First-principles data

Calculations on Sc4GaS2 (space group Cmcm) with DFT (r2SCAN) yield a formation energy of -1.45 eV per atom.
Calculations on MgNi₂Ga₂ (space group P3̄m1) with hybrid DFT (HSE06) yield a formation energy of -0.36 eV per atom.
With DFT (r2SCAN), we obtain for LiPt₅Cu₃ (space group Pmmm) a formation energy of -0.23 eV per atom.
With DFT (r2SCAN), we obtain for Cs₁₁La₁₃N₂S₂₃ (space group Pm) a formation energy of -2.11 eV per atom.
With r2SCAN+rVV10, we obtain for CuSn₂S₄ (space group P4₃32) a formation energy of -0.45 eV per atom.
Calculations on BaLa₂Fe₂O₇ (space group P4₂/mnm) with r2SCAN+U yield a formation energy of -2.89 eV per atom.
Calculations on CuBF₄ (space group I4̄) with DFT (r2SCAN) yield a formation energy of -2.37 eV per atom.
With DFT (r2SCAN), we obtain for CaPbMgTe₃ (space group C2/m) a formation energy of -1.11 eV per atom.
Calculations on HfTaSi2 (space group P21/m) with DFT (r2SCAN) yield a formation energy of -0.64 eV per atom.
Calculations on SrCaBiTaO₆ (space group P2₁) with DFT (r2SCAN) yield a formation energy of -2.77 eV per atom.
Calculations on PrAg16Ga8Al7Se32 (space group P1) with HSEsol yield a formation energy of -0.68 eV per atom.
Calculations on MnCoPtSn (space group P4/nmm) with DFT (r2SCAN) yield a formation energy of -0.36 eV per atom.